DFT results

* trigonal ScBP₂ in No. 164: optB88-vdW density of states within about 0.2 eV of the Fermi level 0.259 states/eV per atom